| Crystal | Symmetry | System | Method | Remark | Result |
|---|---|---|---|---|---|
| Ba2MgSe2Cl2 | I4/mmm | - | PBEsol | - | elastic-constant Debye temperature TD 183.7 K |
| AlGeNi | F-43m | uniaxial strain ε = +0.8% along [110] | r2SCAN | without LO-TO splitting | highest Γ-point phonon frequency 294 1/cm |
| Ag3Zn | Pmmm | - | PBEsol | - | Voigt-Reuss-Hill Poisson ratio ν_VRH 0.399; polycrystalline longitudinal sound velocity 3.857 km s⁻¹; transverse elastic wave velocity in the polycrystal 1.584 km s⁻¹; elastic-constant Debye temperature TD 211.8 K |
| AsHSi | R3m | - | r²SCANh | - | calculated band gap 2.86 eV |
| InPdZnZr | Imm2 | - | HSEsol | - | calculated band gap 0.00 eV |
| Co2Ge2Ni | R3m | uniaxial strain ε = +1.6% along [11-20] | PBEsol | - | density of states within about 0.2 eV of the Fermi energy 0.514 states/eV per atom; strain energy Es 1.543 meV/atom; axial stress under uniaxial loading (tensile positive) 2.550 GPa |
| ScTe | P6_3/mmc | under an applied pressure of 1.5 GPa | MS2 | - | density of states within about 0.2 eV of the Fermi energy 0.517 states/eV per atom |
| AlGa2N2P | Imm2 | - | PBEsol | - | bulk modulus B0 140 GPa |